Computed values

4H-carborundum, Pt at an interstitial site (Pt_i), 4H polytype, charge +1, spin 1/2, about C1 symmetry, nucleus: Pt with 3 C at 1.93 to 2.18 Å and 4 Si at 2.14 to 2.53 Å, part of the defect, 1.93 Å from the atom with the most spin by DD-PBE0 on HSE06 geometries (remark: transition-metal guests' couplings missed their lab check; the orbital term is left out, and may be large) -> axial ¹⁹⁵Pt hyperfine coupling b (A∥ = a + 2b) -89.5 MHz